intermediate in the aqueous cleavage of the B-O bond of B(OH)2-OSi(OH)3 (a cluster model of borosilicate glass) by F⁻, 1 further explicit water, etchant at 1 mol/L, associative path; at this point: adduct by ωB97M-V/SMD//B3LYP-D4 -> bond order (Wiberg) of the B–O linkage to the departing fragment 0.76, IAO partial charge of the central B 0.94 e, intrinsic atomic orbital (IAO) charge of the departing oxygen -0.93 e, new-bond B–F Wiberg index 0.68
first intermediate in the aqueous cleavage of the B-O bond of BF2-OSi(OH)3 (a cluster model of borosilicate glass) by HF with HCl, 3 further explicit waters, etchant at 1 mol/L, its parts already together, associative path; at this point: adduct by ωB97M-V/SMD//B3LYP-D4 -> bond order (Wiberg) of the B–O linkage to the departing fragment 0.73, IAO partial charge of the central B 1.07 e, intrinsic atomic orbital (IAO) charge of the departing oxygen -0.90 e
third transition state in the aqueous cleavage of the B-O bond of B(OH)2-OSi(OH)3 (a cluster model of borosilicate glass) by HF2⁻, 6 further explicit waters, etchant at 1 mol/L, associative path; at this point: B-O breaks by ωB97M-V/SMD//B3LYP-D4 -> bond order (Wiberg) of the B–O linkage to the departing fragment 0.32, IAO partial charge of the central B 0.97 e, intrinsic atomic orbital (IAO) charge of the departing oxygen -0.83 e
first intermediate in the aqueous cleavage of the B-O bond of B(OH)2-OSi(OH)3 (a cluster model of borosilicate glass) by acid hydrolysis with H3O⁺, 4 further explicit waters, etchant at 1 mol/L, associative path; at this point: adduct by ωB97M-V/SMD//B3LYP-D4 -> bond order (Wiberg) of the B–O linkage to the departing fragment 0.81, IAO partial charge of the central B 0.91 e, intrinsic atomic orbital (IAO) charge of the departing oxygen -0.90 e